r2SCAN gives an O atom (bonded to 3 In; 3.83 Å from the defect) at interstitial H (charge -1; as a hydroxyl; nearest metals In at 2.5 Å, In at 2.7 Å, Zn at 2.7 Å, In at 2.8 Å and Ga at 3.0 Å) in amorphous In-Ga-Zn oxide (In:Ga:Zn = 2:1:1) (remark: such values missed their lab check; a learned potential made the glass; metals trap two of the electrons, and in HSE06 such forms are almost never as stable as charge +1; includes a lasting rearrangement of the glass) a ¹⁷O quadrupole coupling C_Q (eQV_zz/h) of 4.88 MHz and a ηQ of 0.63. HSE06 on r2SCAN geometries predicts that an O atom (bonded to 3 Ga; 2.78 Å from the defect) at interstitial H (charge -1; as a hydroxyl; nearest metals Ga at 2.4 Å, Ga at 2.4 Å, Zn at 2.6 Å, Zn at 3.1 Å and Zn at 3.1 Å) in amorphous form of InGaZnO4 (remark: such values missed their lab check; a learned potential made the glass; metals trap two of the electrons, and in HSE06 such forms are almost never as stable as charge +1; includes a lasting rearrangement of the glass) has a ¹⁷O quadrupole coupling C_Q (eQV_zz/h) of 6.39 MHz. LAK on r2SCAN geometries predicts that an O atom (bonded to 3 In and 1 Zn at 2.01 to 2.64 Å) in non-crystalline In–Ga–Zn oxide with [In]:[Ga]:[Zn] = 1:1:2 (defect-free, quenched sample 5) (remark: such values missed their lab check; a learned potential made the glass) has a ¹⁷O quadrupole coupling C_Q (eQV_zz/h) of -2.49 MHz. LAK on r2SCAN geometries gives an O atom (bonded to 3 Ga; 3.84 Å from the defect) at interstitial H (charge -1; as a hydroxyl; nearest metals Ga at 2.3 Å, In at 2.4 Å, Ga at 2.6 Å, Zn at 2.6 Å and In at 2.6 Å) in non-crystalline In–Ga–Zn oxide with [In]:[Ga]:[Zn] = 1:2:1 (remark: such values missed their lab check; a learned potential made the glass; metals trap two of the electrons, and in HSE06 such forms are almost never as stable as charge +1; includes a lasting rearrangement of the glass) a ¹⁷O quadrupole coupling C_Q (eQV_zz/h) of 3.85 MHz. LAK on r2SCAN geometries predicts that an O atom (bonded to 3 Ga; 2.72 Å from the defect) at an O vacancy (charge +2; the missing O was bonded to 4 Ga; nearest metals Ga at 2.1 Å, Ga at 2.2 Å, Ga at 2.3 Å, Ga at 2.4 Å and Ga at 3.3 Å) in amorphous Ga2O3 (remark: such values missed their lab check; a learned potential made the glass; the sign means little, as η is near 1) has a ¹⁷O quadrupole coupling C_Q (eQV_zz/h) of -3.84 MHz. LAK on r2SCAN geometries gives an O atom (bonded to 3 Ga; 3.48 Å from the defect) at interstitial H (charge -1; as a hydroxyl; nearest metals In at 2.6 Å, In at 2.7 Å, Ga at 2.9 Å, Ga at 3.0 Å and Ga at 3.2 Å) in amorphous In-Ga oxide (In:Ga = 1:2) (remark: such values missed their lab check; a learned potential made the glass; metals trap two of the electrons, and in HSE06 such forms are almost never as stable as charge +1; includes a lasting rearrangement of the glass) a ¹⁷O quadrupole coupling C_Q (eQV_zz/h) of 5.46 MHz. HSE06 on r2SCAN geometries gives an O atom (bonded to 2 In and 2 Zn at 1.96 to 2.17 Å) in non-crystalline In–Ga–Zn oxide with [In]:[Ga]:[Zn] = 2:1:2 (defect-free, quenched sample 1) (remark: such values missed their lab check; a learned potential made the glass) a ¹⁷O quadrupole coupling C_Q (eQV_zz/h) of 1.99 MHz. r2SCAN with semicore states predicts that an O atom (bonded to 2 In and 1 Zn at 1.92 to 2.08 Å) in amorphous In-Ga-Zn oxide (In:Ga:Zn = 2:2:1) (defect-free, quenched sample 4) (remark: such values missed their lab check; a learned potential made the glass) has a ¹⁷O quadrupole coupling C_Q (eQV_zz/h) of 4.72 MHz. r2SCAN predicts that an O atom (bonded to 4 In; 2.63 Å from the defect) at interstitial H (charge -1; as H on metal; nearest metals In at 1.8 Å, In at 2.3 Å, In at 2.4 Å, Zn at 2.7 Å and In at 3.4 Å) in non-crystalline In–Ga–Zn oxide with [In]:[Ga]:[Zn] = 5:1:3 (remark: such values missed their lab check; a learned potential made the glass; usually not the lowest form at this charge; includes a lasting rearrangement of the glass) has a ¹⁷O quadrupole coupling C_Q (eQV_zz/h) of -1.33 MHz and a ηQ of 0.87. HSE06 on r2SCAN geometries gives an O atom (bonded to 2 In and 1 Ga; 3.75 Å from the defect) at an O vacancy holding one H (charge -1; as H on metal; the missing O was bonded to 3 In; nearest metals In at 1.7 Å, In at 1.9 Å, In at 2.4 Å, Ga at 3.4 Å and In at 3.4 Å) in amorphous In-Ga oxide (In:Ga = 1:1) (remark: such values missed their lab check; a learned potential made the glass; metals trap two of the electrons, and in HSE06 such forms are almost never as stable as charge +1) a ¹⁷O quadrupole coupling C_Q (eQV_zz/h) of 3.59 MHz. HSE06 on r2SCAN geometries gives an O atom (bonded to 2 In and 2 Zn at 1.98 to 2.18 Å) in amorphous In-Zn oxide (In:Zn = 1:1) (defect-free, quenched sample 3) (remark: such values missed their lab check; a learned potential made the glass) a ¹⁷O quadrupole coupling C_Q (eQV_zz/h) of 3.78 MHz. r2SCAN gives an O atom (bonded to 1 In and 2 Ga; 2.46 Å from the defect) at an O vacancy holding two H (charge +2; as one H on metal and a hydroxyl; the missing O was bonded to 1 In and 3 Ga; nearest metals Ga at 1.9 Å, Ga at 2.2 Å, Ga at 2.3 Å, In at 2.5 Å and Ga at 3.6 Å) in amorphous ternary oxide containing indium and gallium in a mole ratio of 1 to 5 (remark: such values missed their lab check; a learned potential made the glass) a ¹⁷O quadrupole coupling C_Q (eQV_zz/h) of 5.12 MHz and a ηQ of 0.28. r2SCAN predicts that an O atom (bonded to 2 In, 1 Ga and 1 Zn; 2.93 Å from the defect) at an O vacancy (charge +2; the missing O was bonded to 2 In, 1 Ga and 1 Zn; nearest metals Zn at 2.0 Å, In at 2.3 Å, In at 2.4 Å, Ga at 2.5 Å and Ga at 2.7 Å) in non-crystalline In–Ga–Zn oxide with [In]:[Ga]:[Zn] = 4:2:3 (remark: such values missed their lab check; a learned potential made the glass) has a ¹⁷O quadrupole coupling C_Q (eQV_zz/h) of 2.91 MHz and a ηQ of 0.55. r2SCAN gives an O atom (bonded to 2 Ga and 1 Zn; 3.67 Å from the defect) at an O vacancy holding one H (charge +1; as H on metal; the missing O was bonded to 3 Ga and 1 Zn; nearest metals Ga at 1.8 Å, Ga at 2.2 Å, Ga at 2.3 Å, Zn at 2.3 Å and Ga at 2.9 Å) in non-crystalline In–Ga–Zn oxide with [In]:[Ga]:[Zn] = 1:3:2 (remark: such values missed their lab check; a learned potential made the glass) a ¹⁷O quadrupole coupling C_Q (eQV_zz/h) of 5.51 MHz and a ηQ of 0.62.